| compound | space group | case | functional | remark | isotropic ³¹P hyperfine coupling a [MHz] | axial ³¹P hyperfine coupling b (A∥ = a + 2b) [MHz] |
|---|---|---|---|---|---|---|
| alpha-quartz SiO2 | P3221 | P on O's site, charge +1, spin 1, about C1 symmetry, nucleus: P with 2 Si at 2.21 to 2.23 Å, part of the defect and with the most spin | DD-PBE0 on HSE06 geometries | the ground state is unsure; the isotropic part lacks core polarization | 523 | -149 |